According to DFT-r2SCAN, HfCoNiSi2 (P42/mmc) (remark: doubtful: it includes the strain energy of another functional's geometry) has an enthalpy of formation of -0.74 eV per atom. At the DFT-PBE level, CoMnP (P-62m) (Amm2 symmetry before relaxation) (remark: doubtful: it includes the strain energy of another functional's geometry) shows an enthalpy of formation of -0.58 eV per atom. According to DFT-r2SCAN, NbS2Se2W (P-6m2) (remark: doubtful: it includes the strain energy of another functional's geometry) has an enthalpy of formation of -0.89 eV per atom. At the DFT-PBE level, NbO8Ta2W (C2/m) shows an enthalpy of formation of -2.35 eV per atom. According to DFT-PBE, InN4Y3 (Pm-3m) (remark: doubtful: it includes the strain energy of another functional's geometry) has an enthalpy of formation of -1.42 eV per atom. According to MACE-MPA-0 (machine-learned potential), CoCuS2 (P-6m2) has an enthalpy of formation of -0.12 eV per atom. At the PET-MAD-S 1.6 (machine-learned potential) level, ordered Ga0.5Al0.5P (P3m1) shows an enthalpy of formation of -0.62 eV per atom. According to PET-OMat-S (machine-learned potential), Ti2CN (R-3m) has an enthalpy of formation of -1.37 eV per atom. According to DFT (LDA), In3Ga5Te3Se5 (P3m1) (remark: doubtful: it includes the strain energy of another functional's geometry) has an enthalpy of formation of -0.40 eV per atom. At the DFT (LDA) level, Ir5Y (P6/mmm) (remark: doubtful: it includes the strain energy of another functional's geometry) shows an enthalpy of formation of -0.22 eV per atom. At the rSCAN level, Al3As2P (P3m1) shows an enthalpy of formation of -0.68 eV per atom. At the DFT-PBEsol level, Pb3SSe2 (P-3m1) shows an enthalpy of formation of -0.54 eV per atom. According to DFT-PBE, K2PbPBr (Cmmm) has an enthalpy of formation of -0.59 eV per atom. According to DFT-PBEsol, Ag2RbSbTe4 (I-42m) has an enthalpy of formation of -0.15 eV per atom. According to DFT-PBEsol, NiZnO2 (Cm) (remark: not the ground state) has an enthalpy of formation of -0.96 eV per atom. According to DFT-r2SCAN, In5AlP6 (P-4m2) (remark: doubtful: it includes the strain energy of another functional's geometry) has an enthalpy of formation of -0.42 eV per atom. According to DFT-PBE, Ge2PbSn (P3m1) has an enthalpy of formation of 0.14 eV per atom. According to RPBE, CsIn4Se3 (P4/mmm) (remark: doubtful: it includes the strain energy of another functional's geometry) has an enthalpy of formation of -0.32 eV per atom. According to DFT-PBEsol, ScInN2 (P4/nmm) (remark: doubtful: it includes the strain energy of another functional's geometry) has an enthalpy of formation of -0.92 eV per atom. According to DFT (LDA), AsNb (Fm-3m) (remark: doubtful: the pseudopotential, basis or grid may have caused an error) has an enthalpy of formation of -0.29 eV per atom. According to DFT (LDA), TiSi (Pm-3m) has an enthalpy of formation of -0.35 eV per atom. Experiment gives TiSi (orthorhombic, Pnma) a formation enthalpy of -39.2 kcal/mol. According to PET-OMat-S (machine-learned potential), Re3Te8W (Imm2) (remark: doubtful: it includes the strain energy of another functional's geometry) has an enthalpy of formation of 0.12 eV per atom. According to revPBE, YGaN2 (P3m1) has an enthalpy of formation of -0.88 eV per atom. According to DFT-PBEsol, CoPtPd2Si4 (Pm) has an enthalpy of formation of -0.67 eV per atom.